| Compound | Space group | System | Functional | Result |
|---|---|---|---|---|
| Cr1 Na2 Se4 Ti1 | P2/m | - | PBEsol+SOC | density of electronic states g(E) within roughly 0.4 eV on either side of the Fermi level 0.429 states/eV per atom; highest spin magnetic moment among all atomic sites 3.146 Bohr magnetons; highest atom-resolved orbital moment mL in absolute value 0.020 Bohr magnetons |
| zeta-Nb4C3 | - | - | GGA-PBEsol | density of electronic states g(E) within roughly 0.4 eV on either side of the Fermi level 0.351 states/eV per atom |
| Ag1 Al1 | P21/m | - | GGA-PBEsol | density of electronic states g(E) within roughly 0.4 eV on either side of the Fermi level 0.235 states/eV per atom |
| BaCaSi4 | P6/mmm | 1 + 1 superlattice | GGA-PBEsol | density of electronic states g(E) within roughly 0.4 eV on either side of the Fermi level 0.484 states/eV per atom |
| Ba1 Fe1 La2 | R3m | - | GGA-PBEsol | density of electronic states g(E) within roughly 0.4 eV on either side of the Fermi level 1.194 states/eV per atom |
| Cu2 Gd1 | Imma | - | GGA-PBEsol | density of electronic states g(E) within roughly 0.4 eV on either side of the Fermi level 0.820 states/eV per atom; electron spin polarization in an energy window around EF -19.12 %; highest spin magnetic moment among all atomic sites 7.025 Bohr magnetons |
| Al1 Fe3 Si2 | P4/mmm | - | HSE | density of electronic states g(E) within roughly 0.4 eV on either side of the Fermi level 0.178 states/eV per atom |
| Ta1 Ti1 | P-3m1 | 2 + 2 superlattice | r²SCAN | density of electronic states g(E) within roughly 0.4 eV on either side of the Fermi level 1.288 states/eV per atom |
| ordered Pd3Al0.5In0.5 | R-3m | 2 + 2 superlattice | OFR2 | density of electronic states g(E) within roughly 0.4 eV on either side of the Fermi level 0.750 states/eV per atom |
| ordered CrCoAl0.5Ga0.5 | Amm2 | 1 + 1 superlattice | GGA-PBEsol | density of electronic states g(E) within roughly 0.4 eV on either side of the Fermi level 0.914 states/eV per atom; electron spin polarization in an energy window around EF 2.56 %; highest spin magnetic moment among all atomic sites 0.060 Bohr magnetons |
| Nb1 Se4 V1 | R3m | 2 + 2 superlattice | r2SCAN+D3(BJ) | density of electronic states g(E) within roughly 0.4 eV on either side of the Fermi level 0.454 states/eV per atom; electron spin polarization in an energy window around EF 22.66 %; highest spin magnetic moment among all atomic sites 1.306 Bohr magnetons |
| Ge1 Hf2 N4 O2 Zr1 | P4mm | 2 + 2 superlattice | N12 | density of electronic states g(E) within roughly 0.4 eV on either side of the Fermi level 0.055 states/eV per atom |